DFT results

r2SCAN ΔSCF on HSE06 geometries gives an O atom (bonded to 3 Al at 1.83 to 2.13 Å and 1 In at 2.36 Å; 2.3 Å from the defect's centre; 2.0 Å into the amorphous Al2O3 from the interface) at an O vacancy (charge 0; 1.2 Å into the amorphous Al2O3 from the interface) in a stack of amorphous In3GaZn2O8 with an amorphous Al2O3 overlayer (remark: atoms' shifts narrowly missed their lab check; one small model of the interface) an O 1s chemical shift from the average binding energy in the bulk-like region of the amorphous Al2O3 in the absence of the defect of 0.28 eV.